Computed values

formula  case  functional  remark  min. lattice const. [angstrom]  length of the second-longest cell vector [angstrom]  longest lattice parameter [angstrom]  cell volume per formula unit [Å^3]  maximum atomic displacement from ideal positions [angstrom]
(Zn_Mg)_2 in wurtzite MgO, 16-f.u. cell  one special quasirandom structure, stress-free, space group P2/m  r²SCAN+rVV10  not checked against measurements; the wurtzite cell's phonons weren't tested  3.469  3.470  4.191  21.85  0.48